Computed values

W3MoTe8 (P-6m2) by MN12-SX → calculated band gap 1.20 eV
Bi2Se3 (dibismuth triselenide) (R-3c) by HSE → calculated band gap 1.20 eV; vs observed: Bi2Se3 (rhombohedral, R-3m): band gap = 0.3 eV (single crystal)